substrate-free Hf0.5Zr0.5O2 film with a thickness of 6 cation layers, cut parallel to the (001) plane of the polar Pca21 crystal, polar axis c, Hf and Zr in alternate planes, bare, faces named by its polarization as cut by LDA on r2SCAN+rVV10 geometries (remark: not checked against measurements; the film left that phase as it relaxed, and what it became depends on the search) -> ΔE_vac (P+ surface minus P− surface) 0.00 eV
wurtzite CdS (P63mc) with I on 1.39% of the S sites (2.8×10²⁰ cm⁻³), periodic array of neutral dopants, at the undoped r2SCAN+rVV10 lattice, no spin-orbit coupling by r²SCAN (remark: the same calculation in HSE06 missed its lab check) -> theoretical shift in bandgap energy from the undoped to the doped crystal (host-like band edges) -0.001 eV
product complex of the gas-phase ligand exchange Co(acac)2 + SiH(CH3)3 → CoH(acac) + Si(CH3)3(OC(CH3)(CHC(CH3)(O))), quartet; acac: acetylacetonate by ωB97X-D3(BJ) -> separation of the silicon and oxygen atoms between which the reaction forms a bond 1.70 Å, MBO of the Si–O bond that forms in the reaction 0.92
adsorbate-free Rh(111) surface, ordered monolayer of the carboxylic acid C12H24O2 (R-COOH → RCOO* + ½ H2, R = undecyl) by BEEF-vdW on rev-vdW-DF2 geometries (remark: not checked against measurements; a small difference, which magnifies errors) -> reaction energy per additional molecule as coverage goes from 4.02 to 4.60 nm⁻² (negative if favourable) -0.7 eV, reaction energy per additional molecule as coverage goes from 4.60 to 5.36 nm⁻² (negative if favourable) -1.9 eV
CH3C(O)O adsorbed on Pt(111) by optB88-vdW//rev-vdW-DF2 (remark: the same calculation in rev-vdW-DF2 missed its lab check) -> formation energy taking CH4(g), H2O(g) and H2(g) as reference states 1.86 eV
B3 AlAs, sulfur diffusing interstitially, path: the lowest for long-range travel, charge 0 by GGA-PBEsol (remark: not checked against measurements) -> migration barrier 0.77 eV, pressure derivative of the migration barrier, dE_m/dP 3.0 Å³, dE_m/dε for in-plane biaxial strain, (001) plane (ε > 0 in tension, min. over orientations) -39 meV/%, strain derivative of the migration barrier for biaxial strain in the (001) plane (tensile positive), maximum over orientations 37 meV/%, (∂Em/∂ε)_min over orientations, uniaxial stress along [110], tension positive -23 meV/%, largest (most positive) strain coefficient of the migration energy among orientations, under uniaxial tension along [110] 59 meV/%
bare MgO(100), ordered monolayer of the alcohol C12H26O (R-OH → RO* + H*, R = dodecyl, H* on a surface anion), 4.55 molecules per nm², 2 per cell by optB88-vdW on rev-vdW-DF2 geometries (remark: not checked against measurements; protons moved, so the layer isn't quite the equation's product) -> reaction energy per molecule relative to the uncoated surface and gas-phase molecules (negative = favorable) -2.19 eV
pristine (0001) facet of β-phase Si3N4, C atom (in C4H10AlO; bonded to 3 H and Al) of the adsorbed product of the step AlMe2(OiPr) → AlMe(OiPr)* + Me*, coverage 0.67 per nm² by HSE06 ΔSCF on r2SCAN+rVV10 geometries (remark: its lab check passed, but had no case like this; the surface is metastable, as it has a lower form; the product may have lower forms) -> C 1s BE (vs. E_vac of the adsorbate-free surface, one-point calibration to experiment) 288.91 eV
Re in P6_3/mmc, no. 194, interstitial nitrogen atom (N_i), most stable site, N next to 6 Re, N taken from NH3 with release of H2 by RPBE on rescaled r2SCAN geometries (remark: the same calculation in r2SCAN missed its lab check on heats of solution) -> energy of solution ΔE_sol (ZPE not included) 1.51 eV, solution energy E_sol with r²SCAN ZPE 1.12 eV
Mg-Si co-doped wurtzite AlN with 8.33% Mg and 8.33% Si on the cation sites, (0001) film at +1% biaxial strain, one quasi-random Al40Mg4Si4N48 cell, uniform polarization reversal through the layered hexagonal structure by r²SCAN (remark: not checked against measurements) -> polarisation switching barrier 353.6 meV per formula unit, ΔE between final and initial polarization states, E_final − E_initial, with dopants kept on their original sites 2.2 meV per formula unit, ferroelectric polarization Ps along c, half of the total reversal 2P_s 130.3 μC cm⁻²
surface-hydroxylated m-HfO2(001) (7.6 OH_br/nm²), Hf atom (in C2H6HfN; bonded to N, and to 4 O of the surface) of the adsorbed product of the step O-H* + (O)2Hf(NMe2)2* → (O)3Hf(NMe2)* + HNMe2 (earlier: Hf(NMe2)4 binds at O-H and loses NMe2 as HNMe2, then the grafted group loses NMe2 as HNMe2 to another O-H), coverage 0.95 per nm² by r2SCAN ΔSCF on r2SCAN+rVV10 geometries (remark: not checked against measurements; the product may have lower forms; less sure for a transition metal in a compound) -> ΔBE(Hf 4f7/2) vs. Hf bound to 4 N in Hf(NMe2)4(g) 0.24 eV, Hf 4f7/2 core-level shift, initial-state term, relative to Hf with 4 N neighbors in gaseous Hf[N(CH3)2]4 0.93 eV, hafnium 4f7/2 core-level shift, final-state component, relative to Hf bonded to 4 N in gaseous TDMAH -0.69 eV
gas-phase ion-pair formation e⁻ + NiCl2(tmeda) → NiCl2⁻ + tmeda⁺ + e⁻, tmeda: tetramethylethylenediamine by PBE0-D3(BJ)//ωB97X-D3(BJ) (remark: not checked against measurements) -> Eth (thermochemical, 0 K) 6.30 eV
non-crystalline In-Ga oxide of metal composition In:Ga = 1:1, O atom (bonded to 3 In and 1 Ga; 2.48 Å from the defect) at an O vacancy holding one H (charge -1; as H on metal; the missing O was bonded to 3 In and 1 Ga; nearest metals Ga at 1.9 Å, In at 2.4 Å, In at 2.6 Å, In at 2.7 Å and In at 3.1 Å) by r²SCAN (remark: not checked against measurements; a learned potential made the glass; it may ionize in a larger cell; metals trap two of the electrons, and in HSE06 such forms are almost never as stable as charge +1; includes a lasting rearrangement of the glass; without the cell's charged background, about 0.2 eV higher per unit of positive charge; with the core hole its sign may differ) -> initial-state O 1s core-level shift (CLS) from the mean O binding energy in the defect-free film 0.34 eV, O 1s binding energy shift in the initial-state approximation, relative to the same atom without the defect 0.24 eV
dissociation of adsorbed HCl into adsorbed Cl and H on Al-terminated Ni2Al3(10-11) by rev-vdW-DF2 -> TS Cl···H distance (bond cleavage) 1.39 Å, absolute value of the transition-state imaginary frequency, frozen slab 90 cm-1, net charge on the adsorbate at the saddle point (Bader partitioning) -0.25 e, ΔZPE‡ (forward) -0.04 eV
outward diffusion of F at the Al-terminated NiAl(100) surface, 1.5 F atoms/nm², from its most stable site up to 2.15 Å deep to that on the surface by r2SCAN+rVV10 + harmonic transition-state theory on rescaled rev-vdW-DF2 geometries and vibrations (remark: not checked against measurements) -> decadic logarithm of the 200 °C rate coefficient in s⁻¹ 6.2, decadic logarithm of the 300 °C rate coefficient in s⁻¹ 7.4, decadic logarithm of the 400 °C rate coefficient in s⁻¹ 8.2
MoP in P-6m2, W migration by the vacancy mechanism, on Mo's site, paired with a vacancy of Mo by r²SCAN (remark: a structure wasn't relaxed in its final electronic state) -> Bader charge on W in the most stable configuration 0.95 e, local magnetic moment on W in the most stable configuration 0 μB, relaxation volume in the lowest-energy state -2.7 Å³, shortest W–P interatomic distance in the most stable configuration 2.40 Å
amorphous phase of In-Ga-Zn-O with 1:4:1 cation stoichiometry, O atom (bonded to 1 In and 2 Ga at 1.89 to 2.04 Å), defect-free, quenched sample 3 by r²SCAN (remark: such values missed their lab check; a learned potential made the glass) -> C_Q (e²qQ/h) of ¹⁷O 6.14 MHz, asymmetry ηQ of the quadrupole coupling tensor 0.42
bare Cu(111), one impact of a neutral 25 eV F atom, incident along the normal, on a line that passes 0.71 Å from Cu at the top and 1.90 Å from Cu at the top, slab at 0 K, depths below the host's highest atom, negative above it by r2SCAN molecular dynamics (remark: one trajectory, not a mean) -> projectile kinetic energy at 23.3 fs 9.13 eV, projectile kinetic energy at 29.8 fs 10.47 eV, projectile kinetic energy at 41.6 fs 11.06 eV, projectile kinetic energy at 53.7 fs 10.11 eV, projectile kinetic energy at 66.5 fs 8.94 eV, projectile kinetic energy at 80 fs 8.28 eV
α-cristobalite SiO2(101) surface with 4.9 single silanol groups/nm², reaction O-Ta(NMe2)4* + NH2 → O-Ta(NMe2)3(NMeCH2)* + NH3 (hydrogen abstraction by a radical; following O-H* + Ta(NMe2)5 → O-Ta(NMe2)4* + HNMe2; the grafted Ta is bonded to one O of the surface), 1.63 nm² cell by transition-state theory on RPBE//r2SCAN+rVV10 (remark: not checked against measurements; depends by tenths of an eV on whether the radical is hydrogen-bonded; depends on whether the radical takes a hydrogen bond) -> log10 of the pseudo-first-order rate constant (s⁻¹) for reaction of a free site with the gas at 1 Torr and 100 °C 4.0, log10 of the pseudo-first-order rate constant (s⁻¹) for reaction of a free site with the gas at 1 Torr and 200 °C 3.9, log10 of the pseudo-first-order rate constant (s⁻¹) for reaction of a free site with the gas at 1 Torr and 300 °C 3.9, log10 of the pseudo-first-order rate constant (s⁻¹) for reaction of a free site with the gas at 1 Torr and 400 °C 3.9
clean (110) surface of Mo, reaction Cu(acac)2 → Cu(acac)* + acac* (dissociative adsorption), 1.12 nm² cell by RPBE//r2SCAN+rVV10 (remark: r2SCAN+rVV10 missed its lab check on barriers; a higher saddle may lie on the way; a lower path may exist; crowded by its periodic images; the saddle covers only a later part of the step; the saddle may be that of another motion) -> forward reaction barrier from the adsorbed state -0.14 eV, overall reaction barrier, maximum energy rise from any state to a subsequent state 0.00 eV
the gas-phase protolysis SiHCl3 + CH3C(O)OH → SiCl3OC(CH3)(O) + H2 by PW6B95-D3(BJ)//ωB97X-D3(BJ) -> ΔrH(298 K) -76.1 kJ/mol
a-InGaZnO4 (cooling rate 3 K/ps), In atom (bonded to 5 O; 2.62 Å from the defect) (the higher in shift of 2 such) at interstitial H (charge +1; as a hydroxyl; nearest metals In at 2.6 Å, In at 2.6 Å, In at 2.6 Å, Zn at 2.7 Å and Zn at 3.0 Å) by r²SCAN (remark: not checked against measurements; a learned potential made the glass; without the cell's charged background, about 0.2 eV higher per unit of positive charge; with the core hole its sign may differ) -> initial-state In 1s core-level shift (CLS) from the mean In binding energy in the defect-free film 0.45 eV, In 1s binding energy shift in the initial-state approximation, relative to the same atom without the defect 0.02 eV
corundum (Al2O3), germanium on the aluminum site paired with germanium on the aluminum site (GeAl–GeAl), charge -1, spin 1/2, about C1 symmetry, nucleus: O with 3 Al at 1.81 to 1.97 Å and 1 Ge at 1.97 Å, 1.97 Å from the atom with the most spin by HSE (remark: this charge is never the stable one) -> ¹⁷O Fermi contact term -112 MHz, anisotropic part b of the ¹⁷O hyperfine interaction (A∥ = a_iso + 2b) -18.2 MHz, ¹⁷O quadrupole coupling constant 2.40 MHz, asymmetry of the EFG tensor 0.50, spin-up minus spin-down electron count in the atom's Voronoi cell 0.109 electrons, Ns↑ − Ns↓ in the atom's PAW sphere 0.012 electrons
Al3Sc in Pm-3m, no. 221, unsupported 0.47-nm-thick nanosheet with (111) faces, made, 2 atomic layers, 300 K, current along [1-21] by PBEsol on rescaled r2SCAN geometries (remark: not checked against measurements) -> ballistic Landauer conductance per unit width at μ − EF = +0.2 eV 5.07 G₀/nm